First-principles data

formula; symmetry; system; functional; remark; VBM depth below vacuum [eV]
(001) CdFrI3 surface; C2/m; 12.2 Å film; HSE06; -; 6.64
(11-20) As2CaCu2Sr surface; P-3m1; 6.3 Å film; r2SCAN; -; 3.97
Ge2S3Se; -; freestanding sheet; HSE12; -; 6.55
LiBi3O4At2; Amm2; (110) surface, 5.9 Å film; HSE06; -; 5.17
(100) BiBrCa4Te2 surface; I4/mmm; 6.3 Å film; HSE06; -; 4.68
Bi2SbGaTe6; -; sheet; PBEsol; -; 5.02
cadmium iodide (CdI2); -; freestanding sheet; mBEEF; -; 6.94
Rb2ReCl6; Fm-3m; (111) surface, 23.0 Å film; HSE06; not the ground state; 6.53